DFT results

Compound	Case	Theory	Remark	Result
H/Si(100)-(2×1) (1 H per dimer atom) vs a-SiO2 (OH density 4.1 nm⁻²)	initial uptake of HfCl4 after the inhibitor butylphosphonic acid (100 Pa; a full layer wherever it stays), precursor at 10 Pa	transition-state theory on ωB97M-V//r2SCAN+rVV10 (no better than guessing on published processes)	r2SCAN+rVV10 missed its lab check on sticking probabilities; first steps on ideal surfaces, not a film's selectivity; one patch of a glass that a learned potential made; the limits are for a further step that takes 1 s or no time; the slab has a lower form; this approach missed its lab check on selectivity; uptake on SiO2 may be too high	lower bound on log10 of the ratio of the uptake rate on H-terminated Si to that on SiO2 at 150 °C -20.3; lower bound on log10 of the ratio of the uptake rate on H-terminated Si to that on SiO2 at 250 °C -17.3; lower bound on log10 of the ratio of the uptake rate on H-terminated Si to that on SiO2 at 350 °C -15.2; log10 uptake rate ratio (H-terminated Si/SiO2, 150 °C, upper bound) -13.4; log10 uptake rate ratio (H-terminated Si/SiO2, 250 °C, upper bound) -11.7; log10 uptake rate ratio (H-terminated Si/SiO2, 350 °C, upper bound) -10.5
amorphous Si2N2O with 1.7 NH2, 3.4 OH and 3.4 NH per nm²	reaction N-H* + Hf(NEtMe)4 → N-Hf(NEtMe)3* + HNEtMe (Hf(NEtMe)4 = tetrakis(ethylmethylamido)hafnium), 1.18 nm² cell	r2SCAN+rVV10	this method missed its lab check on barriers; crowded by its periodic images; its edge-sharing tetrahedra may be unusually reactive; one patch of a glass that a learned potential made; the slab has a lower form	energy barrier with respect to the adsorbed state 0.33 eV; ΔE_TS (vs. separated reactants) -1.02 eV